Calculated properties

* solid Fe(C10H12O)(CO)3 (C10H12O has SMILES CC(=O)C=CC1=CCCC=C1), molecular crystal, space group P21/c, 4 formula units per primitive cell: r2SCAN+rVV10//rev-vdW-DF2 (remark: the same calculation in rev-vdW-DF2 missed its lab check on differences between like compounds) static-lattice sublimation energy 126.9 kJ/mol, heat of sublimation at 298 K 121.4 kJ/mol